DFT results

When the point defect v_Ta^0 in NbRu6Ta in P4/mmm (32-atom cell) is calculated with MS2, the N(E) within ~0.4 eV of E_F is 1.146 states/eV per atom.

We ran GGA-PBEsol on AsCd2P3 in C2 (remark: doubtful) and found that its m_h* (harmonic average over directions) is 0.637 m_0.

When the point defect As_S (site 4 of 4) in CrKP2S7 in C2 (14.3% As) is calculated with r²SCAN, the net spin magnetic moment per cell is 2 μ_B and the highest spin moment of any atom is 2.673 μ_B.

When the point defect O_P in zincblende boron monophosphide (1 in 27) is calculated with MACE-MPA-0 (machine-learned potential), the substitution energy is -0.1 eV.

We ran PW91 on a (111) film of Pt (about 14 Å thick, with Cu for the outermost Pt) and found that its N(E) within ~0.2 eV of E_F is 1.148 states/eV per atom.

We ran PET-OMAD-S (machine-learned potential) on the point defect Cu_Si (10-fold site) in CoNiSi4 in R-3m (1 in 16) and found that its substitution energy is 1.1 eV.

When the (10-10) surface of wurtzite BeO in P63mc (4.7 Å film) is calculated with DFT-LDA (remark: doubtful: it includes the strain energy of another functional's geometry), the surface energy σ is 1.4 J m⁻².

We ran GGA-PBEsol on the point defect F_O in MgO2Zn in P-4m2 (1 in 16) (remark: doubtful: it includes the strain energy of another functional's geometry) and found that its substitution energy is 0.3 eV.

When CsF6GeRb in F-43m is calculated with SevenNet-0 (machine-learned potential), the volume per atom is 20 Å³/atom.

When the (010) surface of AgInS2 in Pna21 (16.3 Å film) is calculated with r²SCAN, the surface energy σ is 0.4 J m⁻².

We ran GGA-PBE on a neutral Se vacancy (5-fold site) in NaPSe2 in C2/m (32-atom cell, from the pure elements) and found that its formation energy E_f is 1.7 eV.

When the (10-11) surface of GeSb2Te4 in R-3m (3.7 Å film) is calculated with GGA-PBEsol, the surface energy σ is 0.4 J m⁻².

We ran r2SCAN+D3(BJ) on the point defect Si_C in rocksalt hafnium monocarbide in Fm-3m (1 in 27) and found that its substitution energy is 3.3 eV.

We ran MACE-MPA-0+D3(BJ) (machine-learned potential) on Hf2O8SnTi in P3m1 and found that its enthalpy of formation is -2.8 eV per atom.

We ran GGA-PBE on AsAu2Na4Sb in Amm2 and found that its enthalpy of formation is -0.5 eV per atom.

When the point defect Mg_Cd^0 in CdMg2O4Zn in P3m1 (32-atom cell) is calculated with GGA-PBEsol, the mean radial shift ⟨Δr⟩ of the defect's first neighbours (negative if inward) is -0.173 Å and the maximum host-atom displacement Δr_max is 0.224 Å.